DFT results

compound, space group, theory, result
ZrCuAl, #189, r2SCAN, maximum ρλ over the transport axes 37.5 ×10⁻¹⁶ Ω m²
Li2SrAsH, #63, r2SCAN, closest Li–H contact distance 1.90 Å; closest Li–As contact distance 2.58 Å; closest Sr–H contact distance 2.89 Å
MnV2SbO8, #65, r2SCAN+U, single-crystal elastic constant C44 38.4 GPa; single-crystal elastic constant C55 121 GPa; single-crystal elastic constant C66 62.5 GPa
CsTlAg2Br4, #23, r2SCAN+rVV10, average electron effective mass 1.30 m₀
C5H4N2O5Pb, #14, r2SCAN+rVV10, hole effective mass along [010] 3.2 m₀; hole effective mass m_h* at 5° from [001] 5.6 m₀; hole effective mass m_h* at 5° from the (100) normal 8.0 m₀
ScInO3, #62, r2SCAN, average electron effective mass 0.45 m₀
Pb(PF6)Br, #1, r2SCAN, formation enthalpy -2.47 eV/atom
WTeSe, #164, r2SCAN+rVV10 shifted to the HSE06 gap, refractive index in the long-wavelength limit 3.69; high-frequency dielectric constant ε_∞ 13.6; 589 nm refractive index 4.34; birefringence Δn at long wavelengths 0.744; birefringence at 589 nm 1.105; photon energy hν at the 1 per micron onset of direct absorption 1.54 eV
Ba2NiPt4Ge3, #115, r2SCAN, d(log moment)/d(log volume) 2.50; modulus of hydrostatic compression 97.3 GPa
In2TeS2, #109, r2SCAN+rVV10, calculated derivative of the smallest direct gap with respect to ln V -0.41 eV; modulus of hydrostatic compression 20.0 GPa
ScMgRhSn, F-43m, r2SCAN, formation enthalpy -0.62 eV/atom
RbCo(SO4)2, #2, r2SCAN+U shifted to the HSE06 gap, refractive index at 589 nm at 54° to the c axis 1.77; principal refractive index at 589 nm (45° from b) 1.84; refractive index for 589 nm light polarised at an angle of 36° to the a-axis 2.08
C25H28O4, #1, r2SCAN+rVV10, G-modulus 5.1 GPa; elastic modulus 13.5 GPa; Poisson's ratio 0.33; mass density 1.35 g/cm^3; modulus of hydrostatic compression 13.1 GPa; elastic anisotropy index Aᵁ 3.7
ZnSeO4, #62, r2SCAN, valence-band separation E_v1 − E_v2 0.00 eV
Tm2O3, C2/m, r2SCAN, electron DOS effective mass 1.0 m₀; effective density of states for electrons at room temperature 2.6e+19 cm⁻³; energy separation to the next conduction band 0.72 eV; m_h 2.8 m₀; hole density-of-states effective mass 3.4 m₀; 300 K effective density of valence-band states N_V 1.6e+20 cm⁻³
FeGa2Se3S, #1, r2SCAN, single-crystal elastic constant C24 2.5 GPa; single-crystal elastic constant C25 -0.1 GPa; single-crystal elastic constant C26 -2.5 GPa; single-crystal elastic constant C34 2.4 GPa; single-crystal elastic constant C35 2.8 GPa; single-crystal elastic constant C36 -1.1 GPa